O vacancy near the o-Hf0.5Zr0.5O2(100)/a-SiO2 interface, 5.8 Å into the amorphous SiO2 from interface 2, at a site bonded to 2 Si; HSE (remark: one site in one model; this method missed its lab check); defect effective U parameter centered on charge state +1: -0.38 eV
SiC in F-43m, intrinsic stacking fault on (111); LDA on r²SCAN geometries; change in electron potential energy across the fault in the direction of the cation face: 0.243 eV
hafnon (hafnium silicate), silicon vacancy (VSi), net spin 1 μB at charge -3 and 0 μB at charge -4, in a metastable form at charge -4; HISS (remark: one charge is never the lowest (negative U); from an extrapolated curve; such barriers missed their lab check, and real ones can be far lower); classical barrier to hole trapping by the defect in charge state -4, from configuration-coordinate curves: 0.70 eV
diamond (carbon), magnesium–oxygen complex (MgC–OC), charge -1, Cs symmetry, atom: the defect's O, with 2 C and 1 Mg as neighbours; RPBE at r²SCAN's lattice; largest wavenumber from the one-atom partial Hessian (rest of the lattice frozen): 869 cm⁻¹
α-quartz silica in P3221, #154, aluminum–copper complex (Al_Si–Cu_i), charge +1, spin 1/2, about C1 symmetry, nucleus: Si with 4 O at 1.59 to 1.64 Å, 2.8 Å from the atom with the most spin; HSE; integrated spin magnetization in the atom's Voronoi volume: 0.002 electrons; d-orbital spin population in the atom's PAW sphere: 0.001 electrons
gas-phase dissociation AsEt2 → AsEt + C2H5; CCSD(T)//ωB97X-D3(BJ) (remark: not checked against measurements); bond dissociation energy at 0 K: 2.40 eV
Ru(EtCp)2 adsorbed on fluorinated monoclinic ZrO2(-111), with 18.0 F per nm², coverage 0.75 per nm², intact; ωB97M-V//r²SCAN+rVV10 (remark: not checked against measurements; the surface is metastable, as it has a lower form); binding energy to the surface (negative if bound): -0.84 eV
gaseous Al(SiCl3)(CH3)2; ωB97X-D3(BJ); μ_tot: 3.38 D
bare TiN(100), inhibitor layer of trimethoxy(propyl)silane (bound by Si(nPr)(OMe)3 → SiC5H13O2* + CH3O*), 1.78 nm² cell; r²SCAN+rVV10 (remark: this method missed its lab check on layers' densities and losses; its electronic state is in doubt); coverage at saturation, defined by site exhaustion or by further molecules gaining over 0.5 eV less than the first: 1.7 molecules per nm²
amorphous mixed oxide of indium, gallium and zinc in the atomic proportions 5:1:6, In atom (bonded to 5 O and 1 H; to 5 O without the defect; 2.23 Å from the defect) at an O vacancy holding two H (charge 0; as two H on metals; the missing O was bonded to 1 In and 3 Zn; nearest metals Zn at 1.9 Å, Zn at 1.9 Å, In at 2.1 Å, Zn at 2.2 Å and In at 3.6 Å); r²SCAN (remark: such values missed their lab check, which had only other elements; a learned potential made the glass); quadrupole coupling constant C_Q of ¹¹⁵In: 164 MHz; EFG asymmetry parameter η: 0.42
isolated neutral Zr–I diatomic system, lowest electronic state found, spin-unrestricted; scalar-relativistic r²SCAN; excess of α over β electrons at an interatomic distance of 0.35 Å: 3; excess of α over β electrons at an interatomic distance of 0.4 Å: 1; excess of α over β electrons at an interatomic distance of 0.45 Å: 1; excess of α over β electrons at an interatomic distance of 0.5 Å: 5; excess of α over β electrons at an interatomic distance of 0.6 Å: 1; excess of α over β electrons at an interatomic distance of 0.7 Å: 1
single Cu interstitial in a-C:H with 36% H content, charge +1, mean over cells; r²SCAN (remark: the glass is a bond-switching model); Bader net charge qB of Cu at the top of the migration barrier: 0.65 e; N↑ − N↓ at the saddle point of migration: 0 μ_B; Cu nearest-neighbor distance at the top of the migration barrier: 1.88 Å; glass strain energy at the top of the migration barrier: -0.26 eV
tantalum nitride in P-6m2, #187, B bound to the N vacancy, B next to 6 Ta; r²SCAN (remark: not checked against measurements); binding energy of interstitial boron to the vacancy excluding ZPE (positive for attraction): 7.68 eV; Eb of interstitial B to the vacancy (with ZPE, Eb > 0 for attraction): 7.68 eV
SiF4 on Si(100)-(2×1) with each dimer atom capped by a single H, coverage 0.85 per nm², intact; ωB97M-V//r²SCAN+rVV10 (remark: not checked against measurements); binding energy to the surface (negative if bound): -0.27 eV
t-phase (P42/nmc) ZrO2 with Gd and Sc dopants on 6.25% and 6.25% of the cation sites and compensating vacancies on 3.12% of the O sublattice, stress-free, one quasi-random Zr28Gd2Sc2O62 cell; r²SCAN (remark: the same calculation in r2SCAN+rVV10 missed its lab check; the tetragonal cell is distorted, and is tetragonal only on average); mean static relative permittivity at constant strain: 33.1; minimum principal static dielectric constant (clamped, constant strain): 28.5; middle principal static relative permittivity at fixed strain: 29.4; highest principal static relative permittivity at constant strain: 41.4
R3m InGaZnO4 with 25% of the Zn atoms replaced by W (3.1×10²¹ cm⁻³), crystal with Ga and Zn in separate layers, periodic array of neutral dopants, at the undoped r2SCAN lattice, site symmetry m, no spin-orbit coupling; HSE06 on r²SCAN geometries (remark: not checked against measurements; another form is close in energy, and other methods may prefer it); magnetic moment per impurity atom: 2.89 μ_B; atom-resolved magnetic moment M(W): 2.07 μ_B; magnetization on the sites adjacent to W: 0.14 μ_B